DFT results

When the gas-phase reaction Ir(acac)(C4H6) → Ir(C4H6) + acac (C4H6: butadiene, acac: acetylacetonato) is calculated with PBE0-D3(BJ), the R(Ir-O_LG) in the reactant, LG = leaving group is 2.026 Å, the total Wiberg-Mayer bond order to the dissociating ligand is 0.79, the q_Bader(LG), reactant (LG = leaving group) is -0.61 e and the De (frozen fragment geometries) is 600 kJ/mol.